Simulation summary

compound; space group; theory; remark; ΔE_f [eV per atom]
PtIrSr₂; R3m, rhombohedral; DFT (PBEsol); -; -0.4
TiLiAu; I4mm; r2SCAN meta-GGA; not the ground state; -0.2